1. beta-technetium trichloride: r²SCAN+rVV10 electrons per atom (filled shells, Tc 4d) 5.6, band centre from the valence band top (filled shells, Tc 4d) -2.93 eV, electrons per atom (filled shells, Cl 3p) 5.3, band centre from the valence band top (filled shells, Cl 3p) -4.42 eV